{"formula": "the gas-phase dissociative ionization e⁻ + InBr3(SMe2) → InBr2(SMe2)⁺ + Br + 2 e⁻", "xc": "CCSD(T)//ωB97X-D3(BJ)", "remark": "not checked against measurements", "thermochemical threshold E_th(0 K) [eV]": 10.09}
{"formula": "amorphous In-Ga-Zn-O (In:Ga:Zn = 3:1:1)", "case": "Zn atom (bonded to 4 O; 2.69 Å from the defect) at an O vacancy holding one H (charge +1; as H on metal; the missing O was bonded to 2 In, 1 Ga and 1 Zn; nearest metals Ga at 1.8 Å, Zn at 2.3 Å, In at 2.6 Å, In at 2.9 Å and In at 3.1 Å)", "xc": "DFT (r2SCAN)", "remark": "not checked against measurements; a learned potential made the glass; without the cell's charged background, about 0.2 eV higher per unit of positive charge; with the core hole its sign may differ", "initial-state contribution to the Zn 1s binding energy shift from the average over Zn atoms in the defect-free film [eV]": -0.35, "Zn 1s binding energy shift without final-state effects, relative to the same atom in the absence of the defect [eV]": 0.15}
{"formula": "cubic Y2O3", "sg": "Ia-3", "case": "Ge on Y's site next to a vacancy of O, charge -2, spin 1/2, on the Y site with 6 O at a mean 2.28 Å, about C1 symmetry, nucleus: O with 4 Y at 2.27 to 2.36 Å, 3.7 Å from the atom with the most spin", "xc": "r2SCAN on HSE06 geometries", "electric quadrupole interaction constant eQV_zz/h of O-17 [MHz]": 0.86, "integrated spin magnetization in the atom's Voronoi volume [electrons]": 0.035}
{"formula": "amorphous In-Ga-Zn-O (In:Ga:Zn = 2:1:1)", "case": "In atom (bonded to 6 O; 3.28 Å from the defect) at an O vacancy holding one H (charge -1; as H on metal; the missing O was bonded to 1 In, 1 Ga and 1 Zn; nearest metals Ga at 1.5 Å, In at 1.9 Å, Zn at 2.4 Å, Ga at 3.4 Å and Ga at 3.6 Å)", "xc": "DFT (r2SCAN)", "remark": "such values missed their lab check, which had only other elements; a learned potential made the glass; it may ionize in a larger cell; metals trap two of the electrons, and in HSE06 such forms are almost never as stable as charge +1", "¹¹⁵In quadrupole coupling C_Q (eQV_zz/h) [MHz]": 214, "asymmetry parameter of the nuclear quadrupole interaction": 0.89}
{"formula": "post-reaction complex of the ligand exchange SnCl2 + In(CH3)3 → Sn(CH3)Cl + In(CH3)2Cl in the gas phase", "case": "spin singlet", "xc": "ωB97X-D3(BJ)", "separation of the indium and chlorine atoms between which the reaction forms a bond [Å]": 2.56, "In–Cl Mayer BO (bond made in the reaction)": 0.46}
{"formula": "Ga vacancy decorated with 3 H atoms near the Al2O3/GaN(0001) interface", "case": "distance from interface 1 0.8 Å, within GaN, (0001) Ga-face in contact with Al2O3", "xc": "HISS", "remark": "one site in one model; the defect moves or rebonds away from this site; includes a wider rearrangement of the stack; an unsure charge correction; its depth differs with its charge; the same calculation in HSE06 missed its lab check", "E(+6/+5) − E_V, with E_V of GaN [eV]": 0.66, "E(+5/0) − E_V, with E_V of GaN [eV]": 1.00}
{"formula": "GaSb-I", "case": "Rh incorporated on the Ga sublattice, best-case growth conditions for incorporation, μ_Rh = -1.27 eV and μ_Ga = -0.26 eV with the elemental standard states as zero", "xc": "r2SCAN+rVV10 with HSE06 band edges", "remark": "an unsure finite-size correction; the defect may not keep this charge in a larger cell; not checked against measurements", "defect formation energy of the +2 charge state for E_F at the valence band edge [eV]": 2.96}
{"formula": "P segregated to the coincidence interface between Ru(0001) and N-terminated TaN(0001) in the WC structure", "case": "area per solute 1.01 nm², supercell with 16:13 surface cells, rotation angle 13.9°, in-plane strains in TaN of 2.2% and 2.2%", "xc": "DFT (r2SCAN)", "remark": "this method missed its lab check; an idealized interface, with no sites tried inside the TaN; the fracture surfaces are metastable", "free-surface minus interface segregation energy per solute atom (Rice-Wang, negative = embrittling), with the solute on the Ru fracture surface [eV]": -1.66, "change in the Griffith work of interfacial separation due to the solute (solute on the Ru fracture surface) [J m-2]": -0.26}
{"formula": "clean β-Si3N4(10-10) slab", "case": "C atom (bonded to 3 H and C; C-C 1.52 Å) of intact adsorbed ZnEt2, adsorbed at an areal density of 0.76/nm²", "xc": "r2SCAN ΔSCF on r2SCAN+rVV10 geometries", "remark": "not checked against measurements; at best metastable, as a reacted form is lower", "C 1s core-level shift (CLS) relative to C bonded to 3 H and C in gas-phase ZnEt2 [eV]": -0.44, "initial-state part of the C 1s shift (relative to C bonded to 3 H and C in gaseous ZnEt2) [eV]": 0.79, "final-state (screening) component of the C 1s core-level shift relative to C bonded to 3 H and one C neighbour in gaseous diethylzinc [eV]": -1.23}
{"formula": "a-GaZnO (Ga:Zn = 1:1)", "case": "Zn atom (bonded to 4 O at 1.91 to 2.09 Å), quenched sample no. 5, free of defects", "xc": "LAK on r2SCAN geometries", "remark": "such values missed their lab check; a learned potential made the glass", "⁶⁷Zn quadrupolar coupling constant C_Q [MHz]": 23.0}
{"formula": "aqueous oxidation of the Si-Sb bond of SiF3-SbH2 (a cluster model of antimony-doped silicon) by H2O2", "case": "3 additional explicit water molecules, 1 M etchant, stepwise oxidation", "xc": "r2SCAN-D4/SMD//B3LYP-D4", "remark": "this method missed its lab check; the change with temperature is unreliable", "log10 of the Eyring rate constant per bond (s⁻¹) at 80 °C and 1 M etchant": 7.2}
{"formula": "ClF3 on the bare (10-10) surface of wurtzite ZnO", "case": "adsorbed as the whole molecule, 0.75 per square nanometre", "xc": "rev-vdW-DF2//r2SCAN+rVV10", "remark": "not checked against measurements; at best metastable, as a reacted form is lower in r2SCAN+rVV10", "adsorption energy (negative if bound) [eV]": -2.00}
{"formula": "BPSG with an atomic ratio B:P:Si = 3:2:14 (modeled as Si28B6P4O75)", "case": "reaction Si-O + HBr → Si-Br + H-O of one molecule with one Si-O bond, one bond chosen as representative, 1.63 Å long, coordination 4 O at the attacked Si and 2 Si at the leaving O, angle at that O 141°", "xc": "r2SCAN+rVV10", "remark": "the glass is a bond-switching model", "ΔZPE of the pre-reaction complex (vs. free molecule + bare glass) [eV]": 0.06, "ΔZPE‡ relative to the separated gas molecule and glass host [eV]": 0.08, "ΔZPE of reaction (vs. free molecule + bare glass) [eV]": 0.15}
{"formula": "antiparallel bilayer of CdI2-type ZnBr2 on SnS2 sliding from AbC AcB to AbC BaC stacking", "case": "sites labeled bottom to top, uppercase for anions and lowercase for cations, strained to the same lattice parameter", "xc": "DFT (LDA)", "remark": "not checked against measurements", "in-plane lattice parameter a [Å]": 3.633, "change in the vacuum-to-vacuum electric potential difference, top minus bottom [mV]": -29.0, "2D ferroelectric polarization (half the magnitude of the out-of-plane dipole change per area on switching) [pC/m]": 0.129, "E_b for sliding out of AbC AcB stacking [meV per unit cell]": 14.59, "area-normalised sliding barrier from the AbC AcB stacking [meV/Å²]": 1.276, "E_b for sliding out of AbC BaC stacking [meV per unit cell]": 12.69}
{"formula": "amorphous In-Ga-Zn-O (In:Ga:Zn = 5:1:3)", "case": "O atom (bonded to 3 In and 1 Zn; 3.59 Å from the defect) at interstitial H (charge -1; as a hydroxyl; nearest metals In at 2.5 Å, In at 2.5 Å, Zn at 2.5 Å, In at 2.6 Å and In at 2.7 Å)", "xc": "DFT (r2SCAN)", "remark": "such values missed their lab check; a learned potential made the glass; it may ionize in a larger cell; metals trap two of the electrons, and in HSE06 such forms are almost never as stable as charge +1; includes a lasting rearrangement of the glass", "¹⁷O C_Q [MHz]": -2.47, "asymmetry parameter of the nuclear quadrupole interaction": 0.14}
{"formula": "tetragonal SrTiO3(001) with TiO2 termination, initially bare, after exchange of 5.0 O/nm², each for 2 Br", "case": "cell area 1.21 nm²", "xc": "r2SCAN+rVV10", "remark": "a rebuilt layer, which a real surface needn't reach; from a provisional projection", "average ICOHP of the intact Sr–O back bonds before surface modification (lifted surface Sr bonded to 5 added Br) [eV]": -0.65, "ICOHP_avg of retained Sr–O back bonds following the modification step (lifted surface Sr coordinated by 5 introduced Br) [eV]": -0.66}
{"formula": "Al2O3 on cation-terminated In0.5Ga0.5As(001)", "case": "O atom (bonded to 3 Al at 1.75 to 1.87 Å; 2.9 Å from the defect's centre; 2.8 Å into the amorphous Al2O3 from the interface) at an O vacancy (charge +2; 0.8 Å into the amorphous Al2O3 from the interface) in a stack", "xc": "PBEsol ΔSCF on HSE06 geometries", "remark": "atoms' shifts narrowly missed their lab check; one small model of the interface; the alloy is an ordered stand-in; atoms move off their sites", "O 1s core-level shift with respect to the mean binding energy in the interior of a-Al2O3 without the defect [eV]": 0.95, "initial-state component of the O 1s binding-energy shift, referenced to the average peak position inside the pristine a-Al2O3 [eV]": 1.12, "O 1s final-state shift, referenced to the mean peak position in the interior of the pristine amorphous Al2O3 [eV]": -0.17}
{"formula": "a 4-atom Ni cluster on bare rutile TiO2(110)", "case": "unreacted with the surface", "xc": "r2SCAN+rVV10", "remark": "this method missed its lab check; depends on the slab's thickness", "energy of the heaped or upright form relative to the flat-lying form [eV]": -0.07}
{"formula": "NiSi2", "sg": "Fm-3m", "case": "Ru migration by the vacancy mechanism, on Ni's site, paired with a vacancy of Ni", "xc": "RPBE on r2SCAN geometries", "remark": "not checked against measurements; an upper bound; activation energies built on it missed their lab check", "migration barrier in all three dimensions [eV]": 3.53, "energy of the highest solute–vacancy exchange transition state above the lowest-energy solute–vacancy pair [eV]": 3.53}
{"formula": "gas-phase formation of WO(C2H5)F3 and Al(C2H5)2F from WOF4 and Al(C2H5)3 via ligand exchange", "xc": "PBE0-D3(BJ)//ωB97X-D3(BJ)", "remark": "not checked against measurements", "relative enthalpy ΔH of the singlet TS in step 2 of 2 at 298 K (separated reactants as zero) [kJ mol⁻¹]": -56.3}
{"formula": "NO adsorbed on Si/Ti-terminated C54-TiSi2(131) (axes a < b < c)", "xc": "detailed balance with unit sticking on rev-vdW-DF2", "remark": "this method missed its lab check on binding energies", "log10 of the desorption rate constant in s⁻¹ at 200 °C": -22.2, "log10 of the desorption rate constant in s⁻¹ at 300 °C": -15.3, "log10 of the desorption rate constant in s⁻¹ at 400 °C": -10.5}
{"formula": "amorphous In-Ga-Zn-O (In:Ga:Zn = 2:1:3)", "case": "O atom (of a hydroxyl; neighbours Zn at 1.93 Å (which has 5 O), In at 2.10 Å (6 O); H at 0.973 Å; 0.97 Å from the defect) at interstitial H (charge +1; as a hydroxyl; nearest metals Zn at 2.6 Å, Ga at 2.8 Å, In at 2.8 Å, In at 2.8 Å and Ga at 2.9 Å)", "xc": "r2SCAN with a full core hole", "remark": "such values missed their lab check; a learned potential made the glass; includes a lasting rearrangement of the glass", "O K-edge XAS onset shift vs. the same atom in the defect-free structure [eV]": 1.03, "ΔE_centroid (O K-edge XAS, relative to the same atom without the defect) [eV]": 0.91}
{"formula": "gaseous Sr(allyl)2", "case": "name: bis(allyl)strontium", "xc": "binary-encounter-Bethe (BEB) theory on G0W0 levels//ωB97X-D3(BJ)", "remark": "not checked against measurements", "E(σ_max) for electron-impact ionization [eV]": 64}
{"formula": "clean β-Ga2O3(010) slab", "case": "C atom (in C6H16NSi; bonded to H, N and 2 C; C-N 1.52 Å, C-C 1.53 Å) of reacted SiH3(NiPr2) (split into C6H16NSi (on Ga and O) and H (on Ga)), adsorbed at an areal density of 0.73/nm²", "xc": "HSE06 ΔSCF on r2SCAN+rVV10 geometries", "remark": "not checked against measurements; the surface is metastable, as it has a lower form; other products may be lower", "core-level C 1s binding-energy shift (relative to C bonded to H, N and 2 C in gaseous SiH3(NiPr2)) [eV]": 0.38}
{"formula": "rhombohedral MoS2", "case": "Pd incorporated on the Mo sublattice", "xc": "hybrid DFT (HSE06)", "remark": "less sure for a partly filled d or f shell; a lower state may be missing", "(0/−) defect level above the top of the valence band [eV]": 0.51, "(0/−) defect level below the bottom of the conduction band [eV]": 0.78}
{"formula": "an O vacancy with added NH near the interface of amorphous HfO2 on amorphous In2O3", "case": "0.6 Å into the amorphous In2O3 from interface 1", "xc": "HISS", "remark": "one site in one model; a lower state of another sort isn't counted; a lower structure may be missing; the passivant doesn't stay bonded at the defect; includes a wider rearrangement of the stack; not checked against measurements", "binding energy with respect to a gas-phase NH radical (positive when bound) for E_F at the valence band edge of amorphous In2O3 [eV]": 10.29}
{"formula": "Ti at the Σ17 (530)[001] symmetric tilt grain boundary in bcc Mo", "case": "1.15 solute atoms per nm²", "xc": "DFT (r2SCAN)", "remark": "this method missed its lab check; the solute's site lies off the boundary plane", "ΔE_seg of the lowest-energy segregation site vs. the most stable bulk Mo site (negative = favourable) [eV]": 0.08}
{"formula": "magnesium cadmium telluride (Mg3CdTe4)", "sg": "P-43m", "case": "Ge incorporated on the Te sublattice, chemically ordered alloy", "xc": "hybrid DFT (HSE06)", "minimum Ge–Mg interatomic distance in charge state -2 [Å]": 2.52, "displacement of Ge from the lattice site in charge state -2 [Å]": 0.26}
{"formula": "amorphous In-Ga-Zn-O (In:Ga:Zn = 1:3:2)", "case": "O atom (bonded to 3 Ga; 1.80 Å from the defect) at an O vacancy (charge 0; the missing O was bonded to 3 Ga; nearest metals Ga at 1.6 Å, Ga at 2.5 Å, Zn at 2.6 Å, Ga at 2.6 Å and Ga at 3.3 Å)", "xc": "DFT (r2SCAN)", "remark": "such values missed their lab check; a learned potential made the glass", "¹⁷O C_Q [MHz]": 5.47, "asymmetry parameter of the nuclear quadrupole interaction": 0.15}
{"formula": "reaction Ti(N(CH3)2)2Cl2* → Ti(N(CH3)2)Cl2* + N(CH3)2* on Al-terminated Al3Ti(110) precovered with 5.0 C2H5 per nm²", "case": "A = 1.4 nm²", "xc": "RPBE//rev-vdW-DF2", "remark": "the barrier may be too high, as the path starts above the reactants' lowest state; the saddle has no imaginary mode on a rigid slab; the program warned about an electronic state; the layer rearranges into a higher form than its reference, and a lower one may exist; the reactant is unbound in this method, so this means little", "E_TS − E_IS, with the adsorbed reactant as initial state [eV]": 4.02}
{"formula": "monoclinic HfO2(-111) fluorinated to 18.3 F atoms/nm²", "case": "C atom (bonded to 3 H and N; C-N 1.45 Å; one of 2 alike) of intact adsorbed Hf(NEtMe)4, adsorbed at an areal density of 0.76/nm²", "xc": "PBEsol ΔSCF on r2SCAN+rVV10 geometries", "remark": "its lab check passed, but had no case like this; the surface is metastable, as it has a lower form; a bond of the surface opens", "C 1s BE (vs. E_vac of the adsorbate-free surface, one-point calibration to experiment) [eV]": 291.88}
{"formula": "reaction Ni(CH2CHCH2)(Cp)* → Ni(CH2CHCH2)* + (Cp)* on Al/Ni-terminated NiAl(110) precovered with 2.1 CH3CH(CH2)CH3 per nm²", "case": "A = 0.94 nm²", "xc": "harmonic transition-state theory on RPBE//rev-vdW-DF2", "remark": "DFT didn't follow the whole path; may be too fast, as any rise to the separated fragments isn't counted", "decadic logarithm of the reactive sticking coefficient at 300 °C in the absence of blocking by the layer": -22.3}